Calculated properties

r²SCAN run on NdPS (space group Pnma) finished: G = 49.4 GPa, Young's modulus E = 123 GPa, Poisson's ratio (μ) = 0.24, crystal density = 5.20 g/cc, hydrostatic bulk modulus = 79.8 GPa, universal anisotropy index (5G_V/GR + KV/KR − 6) = 0.38
r2SCAN+rVV10 run on LaSiBi (space group Cmcm) finished: G = 17.7 GPa, Young's modulus E = 46.6 GPa, Poisson's ratio (μ) = 0.31, crystal density = 7.49 g/cc, hydrostatic bulk modulus = 40.9 GPa, universal anisotropy index (5G_V/GR + KV/KR − 6) = 5.0
r²SCAN run on NiMoAs2 (space group No. 194) finished: G = 91.2 GPa, Young's modulus E = 232 GPa, Poisson's ratio (μ) = 0.27, crystal density = 8.34 g/cc, hydrostatic bulk modulus = 168 GPa, universal anisotropy index (5G_V/GR + KV/KR − 6) = 0.41
r²SCAN run on Ba2Si5N8 (space group No. 31) finished: G = 109 GPa, Young's modulus E = 270 GPa, Poisson's ratio (μ) = 0.24, crystal density = 4.63 g/cc, hydrostatic bulk modulus = 174 GPa, universal anisotropy index (5G_V/GR + KV/KR − 6) = 0.12
r²SCAN run on Ba2AgO3 (space group Immm) finished: G = 39.6 GPa, Young's modulus E = 103 GPa, Poisson's ratio (μ) = 0.30, crystal density = 6.55 g/cc, hydrostatic bulk modulus = 83.2 GPa, universal anisotropy index (5G_V/GR + KV/KR − 6) = 0.52
r²SCAN run on BaCuMg2Se4 (space group Cmcm) finished: G = 19.6 GPa, Young's modulus E = 52.4 GPa, Poisson's ratio (μ) = 0.34, crystal density = 4.96 g/cc, hydrostatic bulk modulus = 52.7 GPa, universal anisotropy index (5G_V/GR + KV/KR − 6) = 0.84
r²SCAN run on HfCu4Se4 (space group No. 121) finished: G = 31.4 GPa, Young's modulus E = 81.4 GPa, Poisson's ratio (μ) = 0.30, crystal density = 6.68 g/cc, hydrostatic bulk modulus = 66.2 GPa, universal anisotropy index (5G_V/GR + KV/KR − 6) = 0.14
r²SCAN run on YMg2Co (space group P-1) finished: G = 18.8 GPa, Young's modulus E = 50.0 GPa, Poisson's ratio (μ) = 0.33, crystal density = 3.81 g/cc, hydrostatic bulk modulus = 48.5 GPa, universal anisotropy index (5G_V/GR + KV/KR − 6) = 5.0